DFT results

| crystal | symmetry | system | theory | remark | result |
|---|---|---|---|---|---|
| wurtzite ZnO | P63mc | Au on Zn's site, charge 0, spin 1/2, about Cs symmetry, nucleus: O with 3 Zn at 1.92 Å, 2.53 Å from the atom with the most spin | DD-PBE0 on HSE06 geometries | - | isotropic hyperfine interaction with the oxygen-17 nucleus -5.33 MHz; anisotropic ¹⁷O hyperfine coupling constant b (A∥ = a + 2b) -3.94 MHz; eQV_zz/h at the ¹⁷O nucleus 1.95 MHz; integrated spin magnetization in the atom's Voronoi volume 0.020 electrons |
| θ-Al2O3 | - | vacancy-vacancy pair (VO–VAl), charge -2, spin 1/2, on the Al site with 4 O at a mean 1.77 Å and the O site with 3 Al at a mean 1.83 Å, about Cs symmetry, nucleus: O with 4 Al at 1.81 to 2.02 Å, 1.99 Å from the atom with the most spin | r2SCAN on HSE06 geometries | in a test radical the isotropic part was over 25% off the all-electron value | isotropic hyperfine interaction with the oxygen-17 nucleus -94.5 MHz; anisotropic ¹⁷O hyperfine coupling constant b (A∥ = a + 2b) -8.29 MHz |
| HfZrO4 | Pc, #7 | La-for-Zr substitution (LaZr), polar orthorhombic phase, Hf and Zr in alternate (001) planes, charge 0, spin 1/2, about C1 symmetry, nucleus: O with 1 Hf at 2.08 Å, 1 O at 2.08 Å, 1 Zr at 2.12 Å and 1 La at 2.32 Å, with the most spin | HSE06 hybrid DFT | a lower, rearranged state exists | isotropic hyperfine interaction with the oxygen-17 nucleus -59.7 MHz; anisotropic ¹⁷O hyperfine coupling constant b (A∥ = a + 2b) -87.0 MHz; eQV_zz/h at the ¹⁷O nucleus -9.04 MHz; electric field gradient asymmetry parameter 0.40; integrated spin magnetization in the atom's Voronoi volume 0.529 electrons; integrated s spin density inside the atomic PAW sphere 0.011 electrons |
| α-quartz SiO2 | P3221 | interstitial C, charge +1, spin 1/2, about C1 symmetry, nucleus: O with 2 Si at 1.58 to 1.63 Å, 3.57 Å from the atom with the most spin | r2SCAN on HSE06 geometries | a lower, rearranged state exists; in a test radical the isotropic part was over 25% off the all-electron value | isotropic hyperfine interaction with the oxygen-17 nucleus -9.59 MHz; anisotropic ¹⁷O hyperfine coupling constant b (A∥ = a + 2b) -5.35 MHz |
| monoclinic HfO2 | - | O-site vacancy (VO), charge -1, spin 1/2, on the O site with 4 Hf at a mean 2.20 Å, about C1 symmetry, nucleus: O with 3 Hf at 2.02 to 2.10 Å, 2.08 Å from the atom with the most spin | HSE06 hybrid DFT | - | isotropic hyperfine interaction with the oxygen-17 nucleus -3.65 MHz; anisotropic ¹⁷O hyperfine coupling constant b (A∥ = a + 2b) -3.03 MHz; eQV_zz/h at the ¹⁷O nucleus 1.04 MHz; electric field gradient asymmetry parameter 0.50; integrated spin magnetization in the atom's Voronoi volume 0.050 electrons; p-orbital spin population in the atom's PAW sphere 0.010 electrons |
| rutile TiO2 | P42/mnm | interstitial H next to interstitial H, charge 0, spin 1, about C1 symmetry, nucleus: O with 3 Ti at 1.87 to 2.03 Å, 5.85 Å from the atom with the most spin | PBEsol on HSE06 geometries | - | isotropic hyperfine interaction with the oxygen-17 nucleus 1.86 MHz; anisotropic ¹⁷O hyperfine coupling constant b (A∥ = a + 2b) -0.90 MHz; integrated spin magnetization in the atom's Voronoi volume 0.011 electrons |
| diamond cubic Si | - | O-C pair (O_i–C_i), charge +1, spin 1/2, about Cs symmetry, nucleus: O with 3 Si at 1.77 to 1.84 Å, part of the defect, 2.53 Å from the atom with the most spin | DD-PBE0 on HSE06 geometries | sensitive to the k-mesh | isotropic hyperfine interaction with the oxygen-17 nucleus 2.27 MHz; anisotropic ¹⁷O hyperfine coupling constant b (A∥ = a + 2b) 0.30 MHz; eQV_zz/h at the ¹⁷O nucleus 5.91 MHz; integrated spin magnetization in the atom's Voronoi volume 0.000 electrons |
| cubic Y2O3 | Ia-3 | N on O's site, charge 0, spin 1/2, about C1 symmetry, nucleus: O with 4 Y at 2.26 to 2.33 Å, 3.04 Å from the atom with the most spin | HSE06 hybrid DFT | - | isotropic hyperfine interaction with the oxygen-17 nucleus -8.72 MHz; anisotropic ¹⁷O hyperfine coupling constant b (A∥ = a + 2b) -4.60 MHz; eQV_zz/h at the ¹⁷O nucleus 0.65 MHz; electric field gradient asymmetry parameter 0.61; integrated spin magnetization in the atom's Voronoi volume 0.026 electrons; integrated s spin density inside the atomic PAW sphere 0.001 electrons |
| InGaZnO4 | P2/m, #10 | H-Li pair (H_i–Li_Zn), Ga and Zn ordered in rows, charge +1, spin 1/2, about C1 symmetry, nucleus: O with 2 Ga at 1.91 to 2.11 Å and 2 Zn at 1.97 to 2.02 Å, 2.65 Å from the atom with the most spin | DD-PBE0 on HSE06 geometries | - | isotropic hyperfine interaction with the oxygen-17 nucleus -7.96 MHz; anisotropic ¹⁷O hyperfine coupling constant b (A∥ = a + 2b) -10.3 MHz; eQV_zz/h at the ¹⁷O nucleus -2.34 MHz; integrated spin magnetization in the atom's Voronoi volume 0.056 electrons |
| HfSiO4 | I4_1/amd, #141 | Al-for-Si substitution (AlSi), charge 0, spin 1/2, about Cs symmetry, nucleus: O with 1 Si at 1.63 Å and 2 Hf at 2.11 to 2.30 Å, 2.79 Å from the atom with the most spin, mean of 2 alike | DD-PBE0 on HSE06 geometries | a lower, rearranged state exists | isotropic hyperfine interaction with the oxygen-17 nucleus -4.75 MHz; anisotropic ¹⁷O hyperfine coupling constant b (A∥ = a + 2b) -5.05 MHz; eQV_zz/h at the ¹⁷O nucleus 2.94 MHz; integrated spin magnetization in the atom's Voronoi volume 0.026 electrons |
| monoclinic ZrO2 | P2_1/c, #14 | Cl-for-O substitution (ClO), charge 0, spin 1/2, on the O site with 3 Zr at a mean 2.09 Å, about C1 symmetry, nucleus: O with 4 Zr at 2.15 to 2.28 Å, 3.77 Å from the atom with the most spin | PBEsol on HSE06 geometries | - | isotropic hyperfine interaction with the oxygen-17 nucleus 0.09 MHz; anisotropic ¹⁷O hyperfine coupling constant b (A∥ = a + 2b) -2.48 MHz; eQV_zz/h at the ¹⁷O nucleus -0.40 MHz; integrated spin magnetization in the atom's Voronoi volume 0.024 electrons |
| rutile GeO2 | P4_2/mnm, #136 | H-vacancy pair (H_i–V_Ge), charge -2, spin 1/2, about Cs symmetry, nucleus: O with 2 Ge at 1.91 to 1.92 Å, with the most spin | HSE06 hybrid DFT | - | isotropic hyperfine interaction with the oxygen-17 nucleus -51.3 MHz; anisotropic ¹⁷O hyperfine coupling constant b (A∥ = a + 2b) -133 MHz; eQV_zz/h at the ¹⁷O nucleus -13.4 MHz; electric field gradient asymmetry parameter 0.85; integrated spin magnetization in the atom's Voronoi volume 0.892 electrons; integrated s spin density inside the atomic PAW sphere 0.013 electrons |
| beta-Ga2O3 | C2/m | C on O's site next to interstitial H, charge 0, spin 1/2, on the O site with 3 Ga at a mean 1.91 Å, about Cs symmetry, nucleus: O with 3 Ga at 1.83 to 1.97 Å, 3.03 Å from the atom with the most spin, mean of 2 alike | PBEsol on HSE06 geometries | this charge is never the stable one | isotropic hyperfine interaction with the oxygen-17 nucleus -16.2 MHz; anisotropic ¹⁷O hyperfine coupling constant b (A∥ = a + 2b) -7.90 MHz; eQV_zz/h at the ¹⁷O nucleus 5.47 MHz; integrated spin magnetization in the atom's Voronoi volume 0.051 electrons |
| B1 MgO | - | H-H pair (H_i–H_i), charge +1, spin 1/2, about D2h symmetry, nucleus: O with 6 Mg at 2.07 to 2.16 Å, 3.07 Å from the atom with the most spin, mean of 4 alike | HSE06 hybrid DFT | this charge is never the stable one | isotropic hyperfine interaction with the oxygen-17 nucleus -12.8 MHz; anisotropic ¹⁷O hyperfine coupling constant b (A∥ = a + 2b) -2.44 MHz; eQV_zz/h at the ¹⁷O nucleus -0.22 MHz; electric field gradient asymmetry parameter 0.03; integrated spin magnetization in the atom's Voronoi volume 0.014 electrons; integrated s spin density inside the atomic PAW sphere 0.001 electrons |
| bixbyite In2O3 | - | In-site vacancy (VIn), charge +1, spin 1, on the In site with 6 O at a mean 2.19 Å, about C1 symmetry, nucleus: O with 3 In at 2.07 to 2.13 Å, 2.98 Å from the atom with the most spin | PBEsol on HSE06 geometries | a lower, rearranged state exists; the state is in doubt | isotropic hyperfine interaction with the oxygen-17 nucleus -3.86 MHz; anisotropic ¹⁷O hyperfine coupling constant b (A∥ = a + 2b) -9.38 MHz; eQV_zz/h at the ¹⁷O nucleus 3.67 MHz; integrated spin magnetization in the atom's Voronoi volume 0.132 electrons |
| sinoite (Si2N2O) | - | H-Al pair (H_i–Al_Si), charge +1, spin 1/2, about C1 symmetry, nucleus: O with 2 Si at 1.61 to 1.65 Å, 2.68 Å from the atom with the most spin | r2SCAN on HSE06 geometries | in a test radical the isotropic part was over 25% off the all-electron value | isotropic hyperfine interaction with the oxygen-17 nucleus -1.28 MHz; anisotropic ¹⁷O hyperfine coupling constant b (A∥ = a + 2b) -5.20 MHz |
| tetragonal SrTiO3 | - | Mg-for-Ti substitution (MgTi), charge -1, spin 1/2, about C1 symmetry, nucleus: O with 1 Ti at 1.82 Å, 1 Mg at 2.03 Å and 3 Sr at 2.61 to 2.83 Å, 2.94 Å from the atom with the most spin | HSE06 hybrid DFT | this charge is never the stable one; some of the distortion may be the host's own | isotropic hyperfine interaction with the oxygen-17 nucleus -4.61 MHz; anisotropic ¹⁷O hyperfine coupling constant b (A∥ = a + 2b) -4.31 MHz; eQV_zz/h at the ¹⁷O nucleus -0.70 MHz; electric field gradient asymmetry parameter 0.24; integrated spin magnetization in the atom's Voronoi volume 0.024 electrons; integrated s spin density inside the atomic PAW sphere 0.001 electrons |